r²SCAN+U and HSE06 predicts that NiIrSbO6 (space group P42nm) has a highest electromechanical coupling k² in the thickness-shear mode of 0.2 %, a highest transverse thin-film piezoelectric coefficient e31,f of 0.22 C m⁻² and a max. energy harvesting FoM of 0.37 GPa.

r²SCAN+U and HSE06 predicts that Na3Co(CO3)(PO4) (space group P21) has a highest electromechanical coupling k² in the thickness-shear mode of 0.1 %, a highest transverse thin-film piezoelectric coefficient e31,f of 0.08 C m⁻² and a max. energy harvesting FoM of 0.12 GPa.

r2SCAN predicts that YBi3V4O16 (space group C222) has a highest electromechanical coupling k² in the thickness-shear mode of 0.2 %, a highest transverse thin-film piezoelectric coefficient e31,f of 0.21 C m⁻² and a max. energy harvesting FoM of 0.15 GPa.

r2SCAN gives ZnAlAsSe (space group R3m) a highest electromechanical coupling k² in the thickness-shear mode of 0.1 %, a highest transverse thin-film piezoelectric coefficient e31,f of 0.07 C m⁻² and a max. energy harvesting FoM of 0.1 GPa.

r2SCAN gives Zn5SeS4 (space group I-4m2) a highest electromechanical coupling k² in the thickness-shear mode of 0.3 %, a highest transverse thin-film piezoelectric coefficient e31,f of 0.10 C m⁻² and a max. energy harvesting FoM of 0.1 GPa.

r²SCAN+rVV10 and r²SCAN predicts that MgAl2TeSe3 (space group P1) has a highest electromechanical coupling k² in the thickness-shear mode of 2.0 %, a highest transverse thin-film piezoelectric coefficient e31,f of 0.24 C m⁻² and a max. energy harvesting FoM of 0.83 GPa.

r2SCAN gives CdGaON (space group Pca21) a highest electromechanical coupling k² in the thickness-shear mode of 9.9 %, a highest transverse thin-film piezoelectric coefficient e31,f of 1.32 C m⁻² and a max. energy harvesting FoM of 14.4 GPa.

r2SCAN predicts that Ba2Nb2O7 (space group Cmc21) has a highest electromechanical coupling k² in the thickness-shear mode of 17.4 %, a highest transverse thin-film piezoelectric coefficient e31,f of 4.16 C m⁻² and a max. energy harvesting FoM of 40.2 GPa.

r²SCAN and HSE06 gives K4CuV5O15Cl (space group P4) a highest electromechanical coupling k² in the thickness-shear mode of 3.7 %, a highest transverse thin-film piezoelectric coefficient e31,f of 0.18 C m⁻² and a max. energy harvesting FoM of 0.55 GPa.

r²SCAN+rVV10 and r²SCAN gives Mg2TeSe (space group R3m) a highest electromechanical coupling k² in the thickness-shear mode of 2.5 %, a highest transverse thin-film piezoelectric coefficient e31,f of 0.19 C m⁻² and a max. energy harvesting FoM of 0.6 GPa.

r2SCAN gives Na2GeO3 (space group Cmc21) a highest electromechanical coupling k² in the thickness-shear mode of 12.6 %, a highest transverse thin-film piezoelectric coefficient e31,f of 0.64 C m⁻² and a max. energy harvesting FoM of 5.4 GPa.

r2SCAN predicts that RbLiCrO4 (space group P31c) has a highest electromechanical coupling k² in the thickness-shear mode of 4.2 %, a highest transverse thin-film piezoelectric coefficient e31,f of 0.24 C m⁻² and a max. energy harvesting FoM of 1.2 GPa.

r2SCAN predicts that MgInGaO4 (space group R3m) has a highest electromechanical coupling k² in the thickness-shear mode of 4.2 %, a highest transverse thin-film piezoelectric coefficient e31,f of 0.65 C m⁻² and a max. energy harvesting FoM of 4.4 GPa.

r2SCAN predicts that NiGeS (space group Pca21) has a highest electromechanical coupling k² in the thickness-shear mode of 0.2 %, a highest transverse thin-film piezoelectric coefficient e31,f of 0.41 C m⁻² and a max. energy harvesting FoM of 0.52 GPa.

r2SCAN gives BaSrMgWO6 (space group F-43m) a highest electromechanical coupling k² in the thickness-shear mode of 0.9 %, a highest transverse thin-film piezoelectric coefficient e31,f of 0.43 C m⁻² and a max. energy harvesting FoM of 0.84 GPa.

r2SCAN gives SrCa2(TeO3)3 (space group P21) a highest electromechanical coupling k² in the thickness-shear mode of 2.3 %, a highest transverse thin-film piezoelectric coefficient e31,f of 0.26 C m⁻² and a max. energy harvesting FoM of 0.84 GPa.